monoclinic SnZrS₂Se₂ (P2/m), +3% biaxial strain in the (100) plane | PBE+D3(BJ) (remark: doubtful: the average over energy may be far from the value at the Fermi level itself, and can even change the other way) | density of states within about 0.2 eV of the Fermi energy 0.202 states/eV per atom
Al2AsSb (P3m1), +4.5% uniaxial strain along [1-100] | PET-OMat-S (machine-learned potential) | frequency of the lowest Γ-point optical mode (negative values denote imaginary frequencies) 56.42 cm-1